Simulation summary

| Crystal | Symmetry | Case | Functional | Remark | Result |
|---|---|---|---|---|---|
| V_O–NH complex near the o-HfO2(100)/a-SiO2 interface | - | 0.3 Å into the orthorhombic HfO2 from interface 1 | HISS | one site in one model; a metastable level in HSE06; the passivant doesn't stay bonded at the defect; a nearby site is lower; a lower state of another sort isn't counted; includes a wider rearrangement of the stack; its depth differs with its charge; the same calculation in HSE06 missed its lab check | transition level above valence band of orthorhombic HfO2 (+3/+2) 2.75 eV |
| clean GaN(10-10) | - | intact adsorbed N2H4, coverage 1.01 per nm² | r²SCAN on r²SCAN+rVV10 geometries | - | shift of the vacuum level by the adsorbate (relative to the adsorbate-free surface) -1.41 eV |
| α-cristobalite SiO2(101) with 4.9 single silanols per nm² | - | O atom (in C12H14O3Y; bonded to 2 O) of the adsorbed product of the step O-Y(MeCp)2* + O3 → O-Y(MeCp)(MeCpO3)* (earlier: Y(MeCp)3 binds at O-H and loses MeCp as MeCpH), coverage 0.61 per nm² | r²SCAN ΔSCF on r²SCAN+rVV10 geometries | not checked against measurements; the product may have lower forms; less sure, as electrons probably drifted into a level that the hole pulls down | core-level O 1s binding-energy shift (relative to O bonded to 2 O in gaseous O3) -7.46 eV; final-state (screening) part of the O 1s shift (relative to O bonded to 2 O in gaseous O3) -2.52 eV |
| Cl_S-doped wurtzite CdS (P63mc, 2.78% of S sites, 5.5×10²⁰ cm⁻³) | - | periodic array of neutral dopants, at the undoped r2SCAN+rVV10 lattice, no spin-orbit coupling | r²SCAN | the same calculation in HSE06 missed its lab check | optical effective mass along c (undoped host with as many electrons in rigid bands) 0.354 m_e; optical effective mass perpendicular to c (undoped host with as many electrons in rigid bands) 0.387 m_e |
| non-polar orthorhombic (Pbcn) Hf0.5Zr0.5O2 with Se on 1.56% of the anion sites | - | stress-free, one quasi-random Hf16Zr16O63Se cell | r²SCAN | not checked against measurements | shortest edge of the pseudocubic cell 4.978 Å; middle edge of the pseudocubic cell 5.239 Å; longest edge of the pseudocubic cell 5.734 Å |
| the reaction Ir(C2H4)2(Cp)* → Ir(C2H4)2* + (Cp)* on Ir(111) precovered with 7.4 O per nm² | - | 1.61 nm² cell | rev-vdW-DF2 | this method missed its lab check on clean surfaces' barriers; the barrier may be far too high, as the path may not begin at the reactant's lowest pose; any barrier to entering the layer is left out; DFT didn't follow the whole path | energy of the transition state relative to the gas-phase reactant 0.19 eV |
| silicon carbodiimide nitride | No. 41 | Ga_C center, with the pure elements as reservoirs | r²SCAN with HSE06 band edges | not converged with the cell's size; not checked against measurements | formation energy with Fermi level in mid gap 2.60 eV; most stable charge with Fermi level in mid gap -1 e |
| amorphous In-Ga oxide (In:Ga = 2:1) | - | Ga atom (bonded to 4 O; to 5 O without the defect; 2.30 Å from the defect) at an O vacancy holding one H (charge +1; as H on metal; the missing O was bonded to 2 In and 2 Ga; nearest metals Ga at 1.8 Å, In at 2.2 Å, Ga at 2.3 Å, In at 2.4 Å and Ga at 3.4 Å) | HSE06 on r²SCAN geometries | such values missed their lab check; a learned potential made the glass; the structure isn't a minimum in HSE06 | quadrupole coupling C_Q of ⁷¹Ga 38.1 MHz |
| gas-phase ligand-exchange reaction GeH(CH2CH3)3 + Zn(C2H5)2 → Ge(CH2CH3)4 + ZnH(C2H5) | - | - | ωB97X-D3(BJ) | - | reaction entropy at 298 K and 1 bar -19.0 J/(mol K); zero-point contribution to the reaction enthalpy -2.1 kJ/mol |
| CH3CH2I* → CH2CH2I* + H* on Mo(110) already carrying 10.7 × 10¹⁴ O adatoms/cm² | - | 1.12 nm² cell | rev-vdW-DF2 | not checked against measurements; the layer rearranges into a higher form than its reference, and a lower one may exist; the layer rearranges into a lower form than its reference; the layer has a lower arrangement that the search missed | reaction energy (each species adsorbed separately) 0.36 eV |
| IrO2 | P42/mnm | rutile-type structure, in tension along [110], other stresses relaxed | RPBE | - | true tensile stress (at 1% tensile strain) 3.86 GPa; true tensile stress (at 2.5% tensile strain) 9.10 GPa; true tensile stress (at 5% tensile strain) 16.5 GPa; true tensile stress (at 7.5% tensile strain) 22.3 GPa; true tensile stress (at 10% tensile strain) 26.4 GPa; true tensile stress (at 12.5% tensile strain) 28.3 GPa |
| wurtzite AlN | P63mc | Mo on Al's site, net spin 2 μB at charge +1 and 1 μB at charge 0 | HISS + one-dimensional multiphonon theory with HSE06 coupling | the spin is unsure; from an extrapolated curve; other routes probably dominate; depends on where the coupling is taken; such values missed their lab check badly, and real capture can be far faster | direct multiphonon capture cross-section at 300 K (electron capture at charge +1) 2.6e-22 cm² |